Computed values

PBE+D3(BJ) predicts that the (11-20) surface of GaAlP2 [R3m] (11.7 Å film) (remark: doubtful: it includes the strain energy of another functional's geometry) has a surface formation energy of 1.1 J m⁻².